Computed values

(H$_{3}$O)Fe(AsF$_{6}$)$_{2}$F in Pnma was studied in r2SCAN+U+rVV10, where its incompressibility equals 23 GPa.